Calculated properties

## CoAg2Cu2 (space group I4/mmm), +1% biaxial strain in the (001) plane
DFT (LDA) results
DOS near EF (about ±0.2 eV): 0.789 states/eV per atom
spin polarisation near the Fermi level: -63.83 %
largest local spin magnetic moment μ_spin: 1.323 μB
element-resolved orbital moment for the most magnetic element: 0.106 μB
strain-induced change in total energy: 0.430 meV per atom
mean in-plane normal stress in the tension-positive convention: 0.653 GPa